DFT results

CsRbFe₄As₄ (space group Cmmm, No. 65) | DFT (LDA) (remark: doubtful: it includes the strain energy of another functional's geometry) | energy of formation -0.25 eV/atom
PbSnSe₂Te (space group R3m, No. 160) | r2SCAN+rVV10 (remark: doubtful: it includes the strain energy of another functional's geometry) | energy of formation -0.36 eV/atom
Ti₃Nb₂Al₁₁ (space group P4mm, No. 99) | PET-MAD-S 1.6 (machine-learned potential) | energy of formation -0.42 eV/atom
Li₄CaSe₂I₂ (space group P4/mmm, No. 123) | MACE-MPA-0 (machine-learned potential) | energy of formation -1.35 eV/atom
ZrSnSe₄, two-dimensional (2D) nanosheet | MACE-MPA-0 (machine-learned potential) | energy of formation -0.81 eV/atom
TiNb4VN6 (space group P3m1) | MACE-MPA-0 (machine-learned potential) | energy of formation -1.09 eV/atom
InSb3Se2Te4 (space group Cm) | PBE+D3(BJ) | energy of formation -0.19 eV/atom
ScInGaN₃ (space group P3m1, No. 156) | DFT-PBE | energy of formation -0.52 eV/atom
CuGaO2 (space group P3m1) | PBE+D3(BJ) | energy of formation -1.04 eV/atom
Lu₂MnAl (space group Pbcm, No. 57) | DFT-PBE | energy of formation -0.14 eV/atom
ZrMoTe₄ (space group P-6m2, No. 187) | DFT-PBE (remark: doubtful: it includes the strain energy of another functional's geometry) | energy of formation -0.46 eV/atom
BaCaMg₄Bi₄ (space group P2/m, No. 10) | DFT-PBE (remark: doubtful: it includes the strain energy of another functional's geometry) | energy of formation -0.58 eV/atom
ordered Sn₀.₁₂₅Ge₀.₁₂₅Si₀.₇₅ (space group Cm, No. 8), Cm ordered phase, 50% dissimilar pairs | DFT (LDA) | energy of formation 0.08 eV/atom
ordered Sn₂.₅Si₁.₅C (space group Cm, No. 8) | PET-OMat-S (machine-learned potential) | energy of formation 0.43 eV/atom
ordered WTe₁.₇₅S₀.₂₅ (space group Cm, No. 8) | DFT-PBE (remark: doubtful: it includes the strain energy of another functional's geometry) | energy of formation -0.15 eV/atom
ZrMoN2 (space group P-3m1), P-3m1 order with 8% unlike pairs | PET-OMAD-S (machine-learned potential) | energy of formation -1.01 eV/atom
InTaSe4 (space group Cmmm) | PBEsol+D3(BJ)-ATM+SOC (remark: doubtful: it includes the strain energy of another functional's geometry) | energy of formation -0.38 eV/atom
BaCo₂SbBi (space group P4/nmm, No. 129) | DFT-PBE | energy of formation -0.18 eV/atom
NiMn₂Se₄ (space group Fd-3m, No. 227) | DFT-PBE (remark: doubtful) | energy of formation -0.44 eV/atom
Ir2Pt2GeSi (space group P3m1) | DFT-PBE | energy of formation -0.31 eV/atom
Sc₂ZnSnO₆ (space group P-6m2, No. 187) | DFT-PBEsol | energy of formation -2.45 eV/atom
HfTa2Nb2N5 (space group I4/mmm) | PBEsol+SOC (remark: doubtful: it includes the strain energy of another functional's geometry) | energy of formation -1.27 eV/atom
VCr3Si4 (space group R3) | PET-OMat-S (machine-learned potential) | energy of formation -0.32 eV/atom
HfSiC₂ (space group P3m1, No. 156) | DFT-PBEsol | energy of formation -0.07 eV/atom
Ca₄V₃RuO₁₂ (space group I4/mmm, No. 139) | PBE+U | energy of formation -2.70 eV/atom
Fe₂Pd (space group P-6m2, No. 187) | SevenNet-l3i5 (machine-learned potential) | energy of formation -0.04 eV/atom
Sr₂MnNiO₆ (space group P4/mmm, No. 123) | DFT-PBEsol | energy of formation -1.99 eV/atom
AlB₆N₄As₃ (space group Cm, No. 8) | DFT-PBEsol | energy of formation -0.35 eV/atom
TiNbCN (space group R3m, No. 160) | DFT-r2SCAN (remark: doubtful: it includes the strain energy of another functional's geometry) | energy of formation -1.19 eV/atom
Zr₂InSe₃ (space group P-3m1, No. 164) | PET-OMat-S (machine-learned potential) | energy of formation -1.01 eV/atom
NaSnIBr2 (space group P4/mmm) | DFT (LDA) (remark: doubtful: it includes the strain energy of another functional's geometry) | energy of formation -1.04 eV/atom
InAlSn₄N₂ (space group P-6m2, No. 187) | SevenNet-0 (machine-learned potential) | energy of formation 0.26 eV/atom